At the r²SCAN level, a Zn atom (bonded to 4 O; 3.40 Å from the defect) (the lower in coupling of 2 such) at interstitial H (charge -1; as a hydroxyl; nearest metals Zn at 2.4 Å, Zn at 2.4 Å, Ga at 2.7 Å, In at 3.0 Å and Zn at 3.4 Å) in amorphous InGaZnO4 of low density (5.24 g/cm³) (remark: such values missed their lab check; a learned potential made the glass; metals trap two of the electrons, and in HSE06 such forms are almost never as stable as charge +1; includes a lasting rearrangement of the glass) shows a ⁶⁷Zn quadrupole coupling constant (C_Q) of -33.6 MHz and a quadrupolar asymmetry parameter ηQ of 0.75. According to HSE, a pair made of a missing N atom and a F substitutional on O (VN–FO) in sinoite (Si2N2O) (charge -1, spin 1/2, about C1 symmetry, nucleus: Si with 3 N at 1.75 to 1.77 Å and 1 Si at 2.51 Å, 2.51 Å from the atom with the most spin) (remark: the isotropic part lacks core polarization) has a ²⁹Si HFC Axx (principal value of smallest magnitude) of -500 MHz, a ²⁹Si principal hyperfine coupling constant (intermediate in magnitude) of -501 MHz and a ²⁹Si principal hyperfine coupling constant of largest magnitude of -567 MHz.